Task: estimate the PBEsol on HSE06 geometries result for Os on Zn's site in wurtzite ZnO in P63mc (charge +3, spin 1/2, about Cs symmetry, nucleus: Zn with 4 O at 1.95 to 2.08 Å, 3.43 Å from the atom with the most spin) (remark: the isotropic part lacks core polarization).
Answer: isotropic ⁶⁷Zn hyperfine coupling a 11.6 MHz and axial ⁶⁷Zn hyperfine coupling b (A∥ = a + 2b) 1.16 MHz